Crystal & Symmetry & Case & Theory & Remark & Result & experimental value \\
\hline
γ-InSe & No. 160 & Ge substituting for In (site 1 of 2), 1 in 14 & vdW-DF2 & doubtful & total spin magnetic moment of the cell 0.001 Bohr magnetons; maximum atom-resolved spin moment 0.000 Bohr magnetons & - \\
gamma-Mg2O4Si & - & - & LDA & - & theoretical largest energy gap near the Fermi level 4.685 eV; theoretical energy gap between occupied and unoccupied states 4.685 eV & Mg2O4Si (forsterite, Pnma): band gap 7.8 eV \\
Ti3MoSi2C6 & C2 & (100) surface, 9.7 Å film & r²SCAN & - & avg. NN distance rNN 1.900 angstrom; film thickness measured between the outermost atomic centers 8.185 angstrom; closest atom–atom distance 1.813 angstrom & - \\
alpha-quartz O2Si & No. 154 & - & PBEsol & - & a-axis lattice constant 4.958 angstrom; cell parameter along the c axis 5.452 angstrom; D_calc 2.579 g cm⁻³; avg. NN distance rNN 1.621 angstrom; closest atom–atom distance 1.621 angstrom & a = 4.903, c = 5.393 Å (quartz), density 2.65 g/cm³ (β-quartz (low-temperature form, trigonal), 293 K) \\